tetragonal BaCoIrGe2 [I-4m2]; DFT (r2SCAN) (remark: metallic, and in good metals electrons carry most of the heat); bulk over shear modulus: 1.60; longitudinal sound speed: 3.83 km/s; transverse sound speed: 2.24 km/s; mean sound speed: 2.48 km/s; Debye temperature: 269 K; minimum lattice thermal conductivity: 0.61 W/(m K)
tetragonal La6InSn [P4/mmm]; DFT (r2SCAN); electrons per atom (filled shells, La 5d): 2.3; band centre from the Fermi level (filled shells, La 5d): -1.14 eV; electrons per atom (filled shells, La 4f): 0.1; band centre from the Fermi level (filled shells, La 4f): -0.83 eV; electrons per atom (filled shells, In 5s): 1.2; band centre from the Fermi level (filled shells, In 5s): -5.19 eV
tetragonal La3Ag [P4/mmm]; DFT (r2SCAN); resistivity times mean free path along worst axis: 13.0 ×10⁻¹⁶ Ω m²; spin polarisation of current: 1 %
PtZnGe [P4/nmm]; DFT (r2SCAN); nearest neighbours (Zn–Zn): 2.52 Å; nearest neighbours (Pt–Ge): 2.60 Å